Q: What does DFT (PBEsol) give for Ca12BiP2Sb3O3 (Fmm2)?
A: The average distance from P to its 9 nearest neighbors is 3.110 angstrom.